Calculated properties

[r²SCAN] AuIrLa3 (P-1): DOS at the Fermi level = 0.73 per eV per atom
[r²SCAN] Ni5Mg7Y (Imm2): reflectance (λ = 450 nm) = 55 %, reflectance (λ = 550 nm) = 53 %, reflectance (λ = 633 nm) = 60 %, reflectance (λ = 650 nm) = 61 %
[r²SCAN] Zn5Pd6Ni (Cmmm): formation enthalpy = -0.50 eV/atom
[r²SCAN] LiAsTeO6 (P-31c): energy above the convex hull = 0.0 meV per atom, cohesive energy E_c = 4.01 eV/atom, crystallographic density D_x = 5.05 g/cm3, formation energy per atom including spin-orbit coupling = -1.366 eV/atom
[r²SCAN] Zn5Ag2Ba (Immm): electron occupation of the 5p subshell per barium atom = 6.0, occupied Ba 5p band centre relative to E_F = -13.50 eV, electron occupation of the 4d subshell per silver atom = 9.9, occupied Ag 4d band centre relative to E_F = -5.20 eV, electron occupation of the 3d subshell per zinc atom = 10, occupied Zn 3d band centre relative to E_F = -7.41 eV
[r²SCAN] elpasolite GaKRb2F6 (Fm-3m): bulk modulus K = 43 GPa
[r2SCAN+U+rVV10 shifted to the HSE06 gap] V3SnBr8 (R-3m): refractive index for 589 nm light polarised normal to the c axis = 2.18, n_c(589 nm) = 2.07
[r2SCAN+U] MnSn2F6 (C2/c): formation enthalpy = -2.55 eV/atom
[r2SCAN+rVV10] Ta3SnTe6 (P63/mcm): DOS at the Fermi level = 0.38 per eV per atom
[r2SCAN+U] Ca(VO)2(PO4)2·4H2O (P1): bulk modulus K = 82 GPa
[r²SCAN] Pt4NiCa2Si3 (P-4m2): E_coh (SOC) = 5.22 eV/atom
[r²SCAN] Zr5Ru4Au (P4/mmm): nearest-neighbour bond length d(Zr–Ru) = 2.82 angstrom, nearest-neighbour bond length d(Zr–Au) = 2.99 angstrom